Simulation summary

* C9H7AgBF4N7 in P2_1/m, No. 11, (101) facet, 2 F termination above F, B, 4 H and 4 C: r2SCAN+rVV10 surface energy σ 0.20 J/m2
* BaCu3O4 in Cmmm, No. 65, (111) facet, O termination above Cu: r2SCAN surface energy σ 0.70 J/m2
* EuPt4In in F-43m, No. 216, (110) facet, a half-occupied layer of Pt termination above EuPt2In: r2SCAN surface energy σ 1.29 J/m2
* ZnInCrS4 in Imma, No. 74, (110) facet, a half-occupied layer of Zn termination above S: r2SCAN surface energy σ 0.57 J/m2